According to r2SCAN+rVV10, the Pd3Se4(111) surface in Fd-3m, No. 227 has a surface energy γ of 0.66 J m-2.

According to r2SCAN, the HfTaV4(100) surface in F-43m, No. 216 has a surface energy γ of 2.49 J m-2.

At the r2SCAN+rVV10 level, the (310) surface of InAl3Sb4 in P-43m shows a surface energy γ of 0.80 J m-2.

According to r2SCAN, the Ti2BN(111) surface in Cmcm, No. 63 has a surface energy γ of 2.13 J m-2.

At the r2SCAN level, the Mn2AgZn9(001) surface in P4/mmm, No. 123 shows a surface energy γ of 1.07 J m-2.

According to r2SCAN, the TiWSi(001) surface in Pnma, No. 62 has a surface energy γ of 2.66 J m-2.

According to r2SCAN+rVV10, the (10-2) surface of HgTeSe2 in P21/c has a surface energy γ of 0.30 J m-2.

According to r2SCAN+rVV10, the (210) surface of NdAsTe in Pnma has a surface energy γ of 0.90 J m-2.

At the r2SCAN level, the La3Pd3Al(010) surface in Cmcm, No. 63 shows a surface energy γ of 1.00 J m-2.

Measurements on In (I4/mmm) find a mean surface energy of 0.63 J/m² (generally measured just below the melting point). At the r2SCAN level, the fcc indium(100) surface shows a surface energy γ of 0.38 J m-2.

At the r2SCAN+rVV10 level, the MnSb2Se4(0001) surface in R-3m, No. 166 shows a surface energy γ of 0.15 J m-2.

At the r2SCAN level, the NbWO5(11-2) surface in C2/c, No. 15 shows a surface energy γ of 0.64 J m-2.

At the r2SCAN level, the TiCu3Zn(151) surface in Cmcm, No. 63 shows a surface energy γ of 1.84 J m-2.

At the r2SCAN+rVV10 level, the CsI4(102) surface in P21/c, No. 14 shows a surface energy γ of 0.14 J m-2.

At the r2SCAN level, the La2MgCu2(001) surface in P4/mbm, No. 127 shows a surface energy γ of 1.02 J m-2.

According to r2SCAN+rVV10, the (01-18) surface of MgAlON in R3m has a surface energy γ of 2.13 J m-2.